1. MnCu3As2 (space group P4mm): r²SCAN formation energy per atom -0.11 eV/atom
2. SnSiO3 (space group R-3): r²SCAN formation energy per atom -2.31 eV/atom